{"formula": "calcium monoaluminate", "sg": "P21/m", "case": "Na_Al (site 1 of 2), 1 in 8", "xc": "PBEsol", "net spin moment of the cell [μB]": 2, "largest spin moment on one atom [μB]": 0.299}
{"formula": "AlIn3Pd4", "sg": "P4/mmm", "case": "neutral Pd_In (next to 1 Al, 5 In and 8 Pd), 32-atom cell, from the pure elements", "xc": "PBEsol", "remark": "doubtful", "defect formation energy [eV]": 0.3}